DFT results

Compound	Space group	Case	Method	Remark	off-centre shift of nitrogen relative to the lattice site [angstrom]
β-Ga2O3	C2/m	N on O's site, threefold (two tetrahedral Ga neighbors) O site, charge -1	DFT (r2SCAN)	-	0.07
zinc blende GeSi	-	substitutional nitrogen on the germanium site (N_Ge), ordered model, q = -1, N relaxed off-site	DFT (r2SCAN)	its structure depends on the supercell's size	0.83